Calculated properties

reaction ZrOBr2⁺(g) → ZrBr2(g) + O⁺(g) by ωB97M-V//ωB97X-D3(BJ) (remark: not checked against measurements) => dissociation energy at 0 K 11.26 eV
64° asymmetrical (-1 -3 5)/(-2 0 1) grain boundary of NiSi (MnP structure) by r²SCAN + Landauer transport (remark: this method missed its lab check on pure metals' clean boundaries) => specific resistance 2.32 fΩ m², mean electron reflection probability (incident from the (-1 -3 5) grain) 55.3 %, mean electron reflection probability (incident from the (-2 0 1) grain) 60.8 %, Landauer conductance per area 0.2506 ×10¹⁵ S/m²
pristine Cu(111), full inhibitor layer of 2,2,6,6-tetramethyl-3,5-heptanedione (enol) (bound by Hthd → C11H19O2* + ½ H2), surface cell area 1.48 nm², 1.3 molecules nm⁻² by r²SCAN+rVV10 => mean length of the O-Cu bonds to the surface 2.15 Å, mean Bader charge of a molecule's largest adsorbed fragment -0.82 e, change in the cell's dipole moment from the uninhibited surface (positive if its positive end points outward) 1.36 e Å
vacant O site near the boundary between non-crystalline SiO2 and non-crystalline InGaZnO4 (model 2), distance to interface 1 = 5.7 Å, in a-SiO2, Si coordination number 2 by HISS (remark: one site in one model; shallow levels aren't counted) => stable charge with the Fermi level at the VBM of amorphous InGaZnO4 2 e, stable charge with the Fermi level at the CBM of amorphous InGaZnO4 0.00 e